Computed values

Calculations on ordered HfSi0.75Ge0.25 (#221) with RPA@r2SCAN yield a mixing energy relative to HfSi and HfGe in the Fm-3m structure of -9.923 meV atom⁻¹.